Computed values

Formula & System & Method & Remark & Result \\
\hline
OH-terminated α-cristobalite SiO$_2$(101) bearing 4.9 single Si–OH groups per square nanometer & C atom (in C6H13O3V; bonded to H, O and 2 C) of the adsorbed product of the step O-VO(OiPr)2* + H → O-VO(OiPr)(OCMe2)* + H2 (earlier: VO(OiPr)3 binds at O-H and loses OiPr as iPrOH), coverage 0.61 × 10¹⁴ cm⁻² & HSE06 ΔSCF on r²SCAN+rVV10 geometries & its lab check passed, but had no case like this; the product may have lower forms & E$_B$(C 1s) (adsorbate-free surface E$_{vac}$ = 0, calibrated to one experimental line) 291.55 eV \\
bare cubic TaN(100), distorted & C atom (bonded to 3 H and C; one of 3 alike) of intact adsorbed dicobalt hexacarbonyl tert-butylacetylene, coverage 0.65 per nm² & r²SCAN ΔSCF on r²SCAN+rVV10 geometries & its lab check passed, but had no case like this; the thin slab distorts; the surface is metastable, as it has a lower form; a lower magnetic state wasn't used; partly dissociated, with a bond stretched by over 18%; the slab is probably too thin, so it may be 0.4 eV off; the hole is probably overscreened in this small cell; a charge-transfer final state, so the main line may lie higher & binding energy of the C 1s photoemission line (zero at the Fermi level, calibrated using one measured line) 284.68 eV \\
surface-hydroxylated m-ZrO$_2$(001) (7.5 OH_br/nm²) & C atom (in C6H16HfN2; bonded to 3 H and C; C-C 1.52 Å) of the adsorbed product of the step O-H* + O-Hf(NEtMe)3* → (O)2Hf(NEtMe)2* + HNEtMe (earlier: Hf(NEtMe)4 binds at O-H and loses NEtMe as HNEtMe), coverage 0.93 × 10¹⁴ cm⁻² & PBEsol ΔSCF on r²SCAN+rVV10 geometries & its lab check passed, but had no case like this; the product may have lower forms & E$_B$(C 1s) (adsorbate-free surface E$_{vac}$ = 0, calibrated to one experimental line) 290.06 eV \\
p(2×2) asymmetric-dimer reconstruction of clean Si(100) & C atom (in C5H5; bonded to H and 2 C; C-C 1.42 Å) of the adsorbed product of the step MgCp2 → Mg(C5H5)* + C5H5*, coverage 0.85 × 10¹⁴ cm⁻² & r²SCAN ΔSCF on r²SCAN+rVV10 geometries & its lab check passed, but had no case like this; the product may have lower forms; less sure, as electrons probably drifted into a level that the hole pulls down & E$_B$(C 1s) (adsorbate-free surface E$_{vac}$ = 0, calibrated to one experimental line) 289.37 eV \\
bare Co(0001) slab & C atom (bonded to 3 H and C) of intact adsorbed BuOH, coverage 1.19 × 10¹⁴ cm⁻² & r²SCAN ΔSCF on r²SCAN+rVV10 geometries & its lab check passed, but had no case like this; the hole is probably overscreened in this small cell & binding energy of the C 1s photoemission line (zero at the Fermi level, calibrated using one measured line) 284.75 eV \\
bare Cu(111) & C atom (bonded to 3 H and C) of intact adsorbed (1,3-cyclohexadiene)(methylcyclopentadienyl)iridium, coverage 0.67 per nm² & PBEsol ΔSCF on r²SCAN+rVV10 geometries & its lab check passed, but had no case like this; partly dissociated, with a bond stretched by over 18% & binding energy of the C 1s photoemission line (zero at the Fermi level, calibrated using one measured line) 284.68 eV \\
clean MgO(100) surface & C atom (bonded to O and Mo, and to O of the surface) of intact adsorbed Mo(CO)6, coverage 0.71 × 10¹⁴ cm⁻² & r²SCAN ΔSCF on r²SCAN+rVV10 geometries & its lab check passed, but had no case like this; a bond of the surface opens; less sure, as electrons probably drifted into a level that the hole pulls down & E$_B$(C 1s) (adsorbate-free surface E$_{vac}$ = 0, calibrated to one experimental line) 291.43 eV \\
bare Ta(110) & C atom (bonded to 2 H, O and C) of intact adsorbed EtOH, coverage 0.81 per nm² & r²SCAN ΔSCF on r²SCAN+rVV10 geometries & at best metastable, as a reacted form is lower & binding energy of the C 1s photoemission line (zero at the Fermi level, calibrated using one measured line) 286.60 eV \\
clean anatase TiO$_2$(101) surface & C atom (bonded to 2 F and C; one of 2 alike) of intact adsorbed hexafluorobutadiene, coverage 0.86 × 10¹⁴ cm⁻² & r²SCAN ΔSCF on r²SCAN+rVV10 geometries & its lab check passed, but had no case like this; at best metastable, as a reacted form is lower; less sure, as electrons probably drifted into a level that the hole pulls down & E$_B$(C 1s) (adsorbate-free surface E$_{vac}$ = 0, calibrated to one experimental line) 295.86 eV \\
AlN(0001), with three F for every four top Al atoms & C atom (bonded to H and 2 C; one of 3 alike) of intact adsorbed pyridine, coverage 1.00 per nm² & r²SCAN ΔSCF on r²SCAN+rVV10 geometries & its lab check passed, but had no case like this; the slab has an unscreened polarization field; the slab's own field lowers the top's lines by roughly 0.55 eV against the substrate's; a bond of the surface opens & E$_B$(C 1s) (adsorbate-free surface E$_{vac}$ = 0, calibrated to one experimental line) 290.77 eV \\
bare amorphous Al2O3 & C atom (in CH3; bonded to 3 H, and to Al of the surface) of reacted GaMe3 (split into C2H6Ga (on O) and CH3 (on Al)), coverage 0.90 per nm² & HSE06 ΔSCF on r²SCAN+rVV10 geometries & its lab check passed, but had no case like this; one small patch, and a learned potential made the glass; other products may be lower & E$_B$(C 1s) (adsorbate-free surface E$_{vac}$ = 0, calibrated to one experimental line) 288.84 eV \\
amorphous InGaZnO4 with 6.9 OH per nm² & C atom (in C8H23N2Si; bonded to 2 H, N and C; one of 4 alike) of reacted SiH2(NEt2)2 (turned into C8H23N2Si (with H from the slab, on Ga and O)), coverage 0.43 per nm² & PBEsol ΔSCF on r²SCAN+rVV10 geometries & its lab check passed, but had no case like this; one small patch, and a learned potential made the glass; the surface is metastable, as it has a lower form; other products may be lower & E$_B$(C 1s) (adsorbate-free surface E$_{vac}$ = 0, calibrated to one experimental line) 290.73 eV \\